| Compound | Space group | Case | Theory | Remark | Defect formation energy [eV] |
|---|---|---|---|---|---|
| YScCu | No. 129 | neutral V$_\text{Cu}$, pure-element reservoirs, 24-atom supercell | r2SCAN meta-GGA | - | 1.25 |
| trigonal K$_{2}$GeF$_{6}$ | - | neutral O$_\text{i}$, pure-element reservoirs, 27-atom supercell | vdW-DF-cx | doubtful: it includes the strain energy of another functional's geometry | 2.44 |
| Ba4SrAu2O8 | I4/mmm | neutral Ba interstitial, 30-atom cell, from the pure elements | r2SCAN+D4 | - | 0.43 |
| AgSn$_{4}$Sb$_{5}$ | No. 139 | neutral V$_\text{Sb}$ (next to 4 Ag and 2 Sn), pure-element reservoirs, 50-atom supercell | optB88-vdW | doubtful: it includes the strain energy of another functional's geometry | 0.33 |
| RuRhPt$_{6}$ | No. 123 | neutral Ru$_\text{Rh}$, pure-element reservoirs, 32-atom supercell | N12 | doubtful: it includes the strain energy of another functional's geometry | 0.37 |
| double perovskite Ca$_{2}$OsInO$_{6}$ | - | neutral V$_\text{O}$ (next to 1 Ca, 1 In and 1 Os), pure-element reservoirs, 40-atom supercell | r2SCAN+rVV10 | not the ground state | 4.80 |
| TiTaCo4Pt2 | Pmm2 | neutral Co vacancy (site 1 of 4), 32-atom cell, from the pure elements | r2SCAN+rVV10 | doubtful | 1.82 |
| BeGePAs | I212121 | neutral Ge-on-P antisite, 64-atom cell, from the pure elements | DFT (PBEsol) | doubtful | 1.32 |
| NbWGeSi$_{3}$ | No. 99 | neutral V$_\text{Ge}$, pure-element reservoirs, 24-atom supercell | r2SCAN meta-GGA | - | 2.60 |
| Ba$_{8}$RhAu$_{4}$ | No. 166 | neutral Rh$_\text{Au}$ (site 1 of 2), pure-element reservoirs, 26-atom supercell | rev-vdW-DF2 | doubtful: it includes the strain energy of another functional's geometry | 2.54 |
| Ta$_{2}$MoRh$_{9}$ | No. 123 | neutral V$_\text{Ta}$, pure-element reservoirs, 48-atom supercell | SevenNet-l3i5 (machine-learned potential) | - | 2.59 |
| CrPt$_{4}$ | No. 12 | neutral V$_\text{Cr}$, 30-atom supercell, Cr-rich conditions | r2SCAN meta-GGA | doubtful | 2.17 |
| LuPb$_{2}$SbO$_{6}$ | No. 12 | neutral H$_\text{i}$, pure-element reservoirs, 30-atom supercell | SevenNet-l3i5 (machine-learned potential) | doubtful: the cell's symmetry or starting geometry may have kept it from a lower structure | 2.17 |
| Ti$_{4}$InSbN$_{2}$ | No. 187 | neutral V$_\text{In}$, pure-element reservoirs, 32-atom supercell | r2SCAN meta-GGA | - | 2.16 |
| WMoAl$_{2}$ | No. 99 | neutral V$_\text{W}$, pure-element reservoirs, 32-atom supercell | MS0 | doubtful: it includes the strain energy of another functional's geometry | 2.80 |
| Sr$_{3}$PbTe$_{4}$ | No. 47 | neutral V$_\text{Pb}$, pure-element reservoirs, 32-atom supercell | r2SCAN+rVV10 | doubtful: it includes the strain energy of another functional's geometry | 3.22 |
| VMo6 | R-3m | neutral V-on-Mo antisite (next to 8 Mo), 28-atom cell, Mo-rich | r2SCAN meta-GGA | - | 0.16 |
| CaMg$_{6}$Y$_{2}$ | No. 162 | neutral V$_\text{Mg}$, pure-element reservoirs, 54-atom supercell | HSE06 hybrid DFT | doubtful: it includes the strain energy of another functional's geometry | 1.33 |
| HgFeC4N4S4 | I-4 | neutral C-on-N antisite, 28-atom cell, from the pure elements | r2SCAN meta-GGA | doubtful: it includes the strain energy of another functional's geometry | 2.53 |
| MoIn$_{2}$SbO$_{8}$ | No. 65 | neutral V$_\text{O}$ (next to 1 In, 1 Mo and 1 Sb), pure-element reservoirs, 24-atom supercell | r2SCAN+D3(BJ) | not the ground state; doubtful: it includes the strain energy of another functional's geometry | 3.97 |
| Ru$_{3}$PtPd$_{2}$Si$_{3}$ | No. 6 | neutral V$_\text{Ru}$ (next to 3 Pd, 2 Pt, 3 Ru and 5 Si), pure-element reservoirs, 36-atom supercell | HSE06 hybrid DFT | doubtful: it includes the strain energy of another functional's geometry | 0.68 |
| AgCu$_{2}$VSe$_{4}$ | No. 111 | neutral Ag$_\text{V}$, pure-element reservoirs, 32-atom supercell | r2SCAN meta-GGA | - | 4.91 |
| LaB$_{2}$C | No. 166 | neutral C$_\text{B}$, pure-element reservoirs, 48-atom supercell | PET-OMAD-S (machine-learned potential) | - | 0.55 |
| In$_{5}$AlAs$_{4}$Sb$_{2}$ | No. 1 | neutral Al$_\text{As}$ (site 2 of 4), pure-element reservoirs, 24-atom supercell | r2SCAN meta-GGA | - | 2.45 |
| TaMnTe$_{2}$ | - | neutral V$_\text{Te}$ (4-fold site) in a sheet, pure-element reservoirs, 32-atom supercell | DFT (PBEsol) | - | 2.69 |
| Sn$_{2}$Pt$_{2}$S$_{5}$Se$_{3}$ | No. 6 | neutral V$_\text{S}$ (site 5 of 5), pure-element reservoirs, 24-atom supercell | HSE06+D3(BJ) | doubtful: it includes the strain energy of another functional's geometry | 2.64 |
| TaCu$_{3}$Zn$_{2}$ | No. 123 | neutral Zn$_\text{Cu}$ (14-fold site), pure-element reservoirs, 24-atom supercell | HSE06 hybrid DFT | doubtful: it includes the strain energy of another functional's geometry | 0.20 |
| In$_{3}$GaTeSe$_{3}$ | No. 31 | neutral Ga$_\text{Se}$ (site 3 of 3), pure-element reservoirs, 32-atom supercell | rVV10 | - | 2.41 |
| RhPtGe | F-43m | neutral Rh-on-Ge antisite, 24-atom cell, from the pure elements | DFT-LDA | doubtful: it includes the strain energy of another functional's geometry | 3.64 |
| Ga$_{2}$BN$_{3}$ | No. 44 | neutral Ga$_\text{N}$ (next to 1 B), pure-element reservoirs, 30-atom supercell | WC | doubtful: it includes the strain energy of another functional's geometry | 7.45 |
| AgCuPS$_{4}$ | No. 82 | neutral S$_\text{Ag}$, pure-element reservoirs, 35-atom supercell | DFT-LDA | doubtful: it includes the strain energy of another functional's geometry | 1.11 |
| Nb$_{5}$WC$_{2}$N$_{4}$ | No. 44 | neutral V$_\text{N}$ (next to 6 Nb), pure-element reservoirs, 24-atom supercell | HSE06 hybrid DFT | doubtful: it includes the strain energy of another functional's geometry | 3.84 |